Calculated properties

Tl2PbHfSe4 [C2/c], neutral Pb-on-Tl antisite, 32-atom cell, from the pure elements by SevenNet-l3i5 (machine-learned potential) → defect formation enthalpy ΔHf 0.21 eV
cubic SnTlTi6C2 [No. 225] by RPA@r2SCAN → E_f -0.57 eV/atom
GaAl4As4Sb [Cm] by LAK → reciprocal of the direction-averaged inverse hole effective mass 0.282 mₑ
MgHfIr2 [Fm-3m], (110) surface, 4.5 Å film by r²SCAN → mean nearest-neighbour distance 2.633 angstrom, vertical distance between the film's topmost and bottommost nuclei 2.667 angstrom, min. internuclear distance 2.589 angstrom